Simulation summary

Q: What does GGA-PBEsol give for diffusion of the pair of substitutional Cl and a vacancy on Al sites along the (112)[1-10] symmetric tilt grain boundary in θ-CuAl2 (remark: not checked against measurements)?
A: The E$_{segr}$ vs the same defect in bulk CuAl$_2$ (<0 = bound) is -1.08 eV.